Computed values

Compound  Space group  Method  Result
GaNi7Si2  I4/mmm  r²SCAN  perceptual lightness L* 82; CIE 1976 a* coordinate 0.00; CIELAB b* 9; C* value in CIELAB color space 9
Ca8Mg2Ga  C2/m  r²SCAN  heat of formation -0.11 eV per atom
Al3Cu2IrY3  P-62m  r²SCAN  heat of formation -0.63 eV per atom
SnZn3K2P4  Cm  r²SCAN  r2SCAN E_g w/o SOC 0.46 eV